Computed values

reaction of the HF2⁻ anion with SiH(GeH3)F–GeH3 (model compound for SiGe) that cleaves the Si–Ge linkage in water, 1 M etchant, 3 more waters treated explicitly, associative channel by r²SCAN-D4/SMD//B3LYP-D4 (remark: this method missed its lab check; the change with temperature is unreliable; rough, as its top isn't a saddle; B3LYP-D4 and ωB97M-V disagree, so the saddle may be misplaced; ωB97M-V's barriers for Ge and SiGe are far above those from measured etch rates) → log₁₀(k_TST/s⁻¹) per bond (80 °C, [etchant] = 1 M) 4.3
LuCu5 (F-43m), r2SCAN structure by r²SCAN + Boltzmann transport with a constant mean free path (remark: this method missed its lab check; the bands' parts of the mean Hall coefficient nearly cancel, so unequal scattering could change even its sign) → ordinary RH (295 K, B → 0) 0.729 ×10⁻¹⁰ m³/C
In-Zn-O in the amorphous phase (In:Zn at. ratio 1:2), O atom (bonded to 1 In and 3 Zn; 3.27 Å from the defect) at an O vacancy (charge 0; the missing O was bonded to 2 In and 2 Zn; nearest metals Zn at 1.7 Å, In at 1.8 Å, In at 2.1 Å, Zn at 2.9 Å and Zn at 3.5 Å) by HSE06 on r²SCAN geometries (remark: such values missed their lab check; a learned potential made the glass; it may ionize in a larger cell) → NQCC C_Q for ¹⁷O 2.39 MHz
the gas-phase reaction Zn(OiPr)2 + NH3 → Zn(NH2)(OiPr) + iPrOH by transition-state theory on ωB97M(2)//PBE0-D3(BJ) (remark: not checked against measurements; the saddle lies below the separated products; the reactants first form a complex; the barrier from the reactants' complex may be much higher) → common logarithm of the pseudo-unimolecular rate constant in s⁻¹ at 200 °C with the co-reactant at 100 Pa 1.8, common logarithm of the pseudo-unimolecular rate constant in s⁻¹ at 300 °C with the co-reactant at 100 Pa 1.8, common logarithm of the pseudo-unimolecular rate constant in s⁻¹ at 400 °C with the co-reactant at 100 Pa 1.9
gas-phase reaction RuHI2 → RuI + HI by transition-state theory on r²SCAN-D4//PBE0-D3(BJ) (remark: not checked against measurements; the saddle lies below the separated products; spin-orbit coupling is treated only roughly) → log10 of the high-pressure-limit rate constant in s⁻¹ at 200 °C -11.2, log10 of the high-pressure-limit rate constant in s⁻¹ at 300 °C -6.4, log10 of the high-pressure-limit rate constant in s⁻¹ at 400 °C -3.0
gaseous [ScF3]2 by PBE0-D3(BJ) → shortest Sc-F distance, centre to ligand 1.825 angstrom, max. Sc-F bond length (central atom to ligand) 2.031 angstrom, IAO atomic charge at the Sc centre 1.63 e, central-atom Sc charge from Bader charge analysis 2.21 e, r(M···M) between the two central atoms 3.185 angstrom
otherwise Cl-covered Si(001)-2×1, band of the antisymmetric As-Cl stretch of Cl bonded to As (one mode per cell) at the reacting site after the step AsCl3(g) → AsCl2* + Cl* (at the two atoms of one dimer (bare Si and bare Si)), 2.4 nm² cell by r²SCAN+rVV10 (remark: the product may have lower forms) → vibrational frequency in the harmonic approximation 380 1/cm
amorphous InGaZnO_x (In/Ga/Zn molar ratio 1/1/4), O atom (neighbours Ga at 1.85 Å (which has 4 O), Zn at 2.01 Å (4 O), Zn at 2.01 Å (5 O), Zn at 2.03 Å (4 O)), sample 4, generated by quenching, no defect introduced, smeared by 1 eV, energy axis anchored to the peak position measured for ZnO by r²SCAN with a full core hole (remark: not checked against measurements; a learned potential made the glass) → O K-edge XAS peak cross-section (1st of 2 peaks) 1.09 Mb, O K-edge XAS intensity at the top of peak 2 of 2 (as a cross section) 1.07 Mb
breakup of the free negative ion NbO2(OH)⁻ into NbO(OH) and O⁻ fragments by ωB97M-V//ωB97X-D3(BJ) (remark: not checked against measurements) → energy of dissociation at 0 K 7.21 eV
Cu_3 on Mo(110)-(2×1)-O (0.5 ML, threefold hollow sites), putative global minimum, unreacted with the surface by r²SCAN+rVV10 (remark: this method missed its lab check) → cluster binding energy per atom vs. separated adatoms on the surface (positive = bound) 0.29 eV, formation energy per atom with respect to bulk metal 0.85 eV, mean adsorption energy per atom relative to free atoms (positive = exothermic) 3.29 eV
orthorhombic hafnium(IV) oxide (HfO2) (Pca21), O self-interstitial neighboring an interstitial H atom, charge 0, spin 1/2, about C1 symmetry, nucleus: H with 1 O at 0.99 Å and 1 Hf at 2.26 Å, part of the defect, 3.2 Å from the atom with the most spin by PBEsol on HSE06 geometries (remark: this charge is never the stable one; the electron may be partly the host's own) → isotropic hyperfine constant a of the ¹H nucleus 5.41 MHz, ¹H anisotropic hyperfine constant b (A∥ = a + 2b) 2.43 MHz, Voronoi spin population of the atom 0.004 electrons
gas-phase dissociative electron attachment e⁻ + Si(OH)(OEt)3 → Si(OH)(OEt)2 + OEt⁻ by B2GP-PLYP-D3(BJ)//ωB97X-D3(BJ) (remark: not checked against measurements) → thermodynamic threshold (T = 0 K) 3.70 eV